{"formula": "BaCuSn₃", "sg": "I4mm, No. 107", "xc": "DFT-PBEsol", "elastic constant C33 [GPa]": 90.41, "elastic constant C44 [GPa]": 31.78, "Poisson's ratio (Hill average)": 0.300, "longitudinal speed of sound in a polycrystal [km/s]": 3.550, "transverse speed of sound in a polycrystal [km/s]": 1.897, "elastic Debye temperature [K]": 213.1}